Computed values

PBE+D3(BJ) gives a (11$\bar{2}$0) slab of CdZnSeTe [P3m1] (8.7 Å film) (remark: doubtful: it includes the strain energy of another functional's geometry) a surface energy of 0.39 J/m².
AM05 predicts that a (11$\bar{2}$0) slab of Ga$_4$AlP$_2$As$_3$ [R3m] (7.8 Å film) (remark: doubtful: it includes the strain energy of another functional's geometry) has a surface energy of 0.68 J/m².
LDA gives the (10-10) surface of TiO [P-62m] (15.6 Å film) a surface energy of 2.38 J/m².
PET-OMat-S (machine-learned potential) predicts that the (001) surface of KO4I [I41/a] (13.0 Å film) has a surface energy of 0.14 J/m².
LDA (VWN) predicts that a (111) slab of L12 VPt$_3$ (6.8 Å film) (remark: doubtful: it includes the strain energy of another functional's geometry) has a surface energy of 2.27 J/m².
MEAM (force field) gives a (111) slab of fcc cobalt (12.0 Å film) a surface energy of 2.09 J/m². Measurements on Co (Fm-3m) find a mean surface energy of 2.282 J/m² (high temperature, near melting point).
MACE-MPA-0 (machine-learned potential) gives a (110) slab of calcium sulfate (CaSO$_4$) [F$\bar{4}$3m] (9.0 Å film) a surface energy of 0.42 J/m².
GGA-PBEsol gives the (11-20) surface of CoCu [P-6m2] (6.1 Å film) a surface energy of 2.31 J/m².